Simulation summary

At the DFT (r2SCAN) level, monoclinic Pa2CeLiSe4 [No. 10] shows a DOS(E_F) (with SOC) of 0.76 per eV per atom.

At the DFT (r2SCAN) level, tetragonal Pt2Y2Ca [No. 127] shows a DOS(E_F) (with SOC) of 0.77 per eV per atom and a cohesive energy with SOC of 5.14 eV atom⁻¹.